Computed values

- CaCoOS (Cmc2$_1$), +3% shear, axes [010] and [100]: HISS calculated E$_{gap}$ 4.06 eV